DFT results

| compound | case | theory | remark | Ea from the adsorbed reactant [eV] |
|---|---|---|---|---|
| reaction cyclo[C(CCH)CHCHCHCHCH]* → cyclo[C(CCH)CCHCHCHCH]* + H* on Mo(110) precovered with 10.7 O per nm² | 1.12 nm² cell | RPBE//rev-vdW-DF2 | the layer rearranges into a higher form than its reference, and a lower one may exist; the layer has a lower arrangement that the search missed | 1.29 |
| Al(CH3)F* → AlF* + CH3* reaction on aluminum-terminated γ-TiAl(110) | - | RPBE//rev-vdW-DF2 | only an estimate, as no saddle converged | 0.52 |
| reaction AlH(Cp)* → Al(Cp)* + H* on Al/Sc-terminated Al3Sc(111) | - | RPBE//rev-vdW-DF2 | - | 0.22 |
| the reaction CH3* → CH2* + H* on Ir(111) | - | RPBE//rev-vdW-DF2 | - | 0.45 |